Crystal; Space group; Case; Method; Result
L12 Pt3Ag; -; Y on the Ag site (Y_Ag), 25% Y; DFT-PBEsol; density of states within about 0.4 eV of the Fermi energy 0.857 states/eV per atom
cubic Zr3TaN; #221; -; r²SCAN+SOC; density of states within about 0.4 eV of the Fermi energy 0.633 states/eV per atom
SrYAl4; F-43m; -; DFT-PBEsol; density of states within about 0.4 eV of the Fermi energy 0.532 states/eV per atom
tetragonal VIrRh2; #123; -; DFT-PBEsol; density of states within about 0.4 eV of the Fermi energy 0.693 states/eV per atom
hexagonal TaWSSe3; #187; Bi on the Ta site (Bi_Ta), 1 in 6; r²SCAN+rVV10; density of states within about 0.4 eV of the Fermi energy 0.314 states/eV per atom
cubic ScNiZn3; #221; -; DFT-r2SCAN; density of states within about 0.4 eV of the Fermi energy 0.523 states/eV per atom
α-MoB2; #191; Br on the B site (Br_B), 1 in 16; DFT-r2SCAN; density of states within about 0.4 eV of the Fermi energy 0.388 states/eV per atom
orthorhombic AgCuBiO4; #74; -; DFT-PBEsol; "density of states within about 0.4 eV of the Fermi energy 0.373 states/eV per atom; electron spin polarization in an energy window around EF 14.46 %; largest on-site spin moment 0.403 μ_B"